Calculated properties

| Formula | Space group | Functional | Superconducting temperature at other mu star (0.10) [K] | Superconducting temperature at other mu star (0.16) [K] |
|---|---|---|---|---|
| Zr6AuIn | Pm-3, cubic | r2SCAN | 1.2 | 0.24 |